low-density amorphous InGaZnO4 (5.53 g/cm³), O atom (bonded to 2 Ga and 1 Zn; 2.72 Å from the defect) at an O vacancy (charge +2; the missing O was bonded to 1 In, 2 Ga and 1 Zn; nearest metals Ga at 2.1 Å, Ga at 2.2 Å, In at 2.5 Å, Zn at 2.8 Å and Ga at 3.7 Å) by HSE06 on r2SCAN geometries (remark: such values missed their lab check; a learned potential made the glass) → NQCC C_Q for ¹⁷O 5.27 MHz